{"formula": "Al₄HgNi", "sg": "R3̄m, no. 166", "case": "under biaxial strain of -3% in the (0001) plane, other dimensions fixed", "xc": "MACE-MPA-0 (machine-learned potential)", "energy relative to the unstrained cell [meV/atom]": 21.13, "mean in-plane stress, positive in tension [GPa]": -6.875}
{"formula": "ordered W₀.₇₅Mo₀.₂₅O₃", "sg": "Cmmm, no. 65", "case": "+6.75% shear deformation between [001] and [100]", "xc": "DFT-LDA", "mean distance to the nearest neighbour [Å]": 1.891, "shortest distance from W to its first shell of neighbours [Å]": 1.892, "longest distance from W to its first shell of neighbours [Å]": 1.901}